DFT-HSE06 run on KCo2ScCl8 in C2/m finished: computed direct band gap = 4.16 eV